DFT results

Formula, System, Theory, Remark, ⁹¹Zr anisotropic hyperfine coupling constant b (A∥ = a + 2b) [MHz]
m-ZrO2, "interstitial N atom (N(i)), charge 0, spin 1/2, about C1 symmetry, nucleus: Zr with 7 O at 2.10 to 2.32 Å and 1 N at 2.20 Å, 2.2 Å from the atom with the most spin", PBEsol on HSE06 geometries, this charge is never the stable one; the isotropic part lacks core polarization, -1.04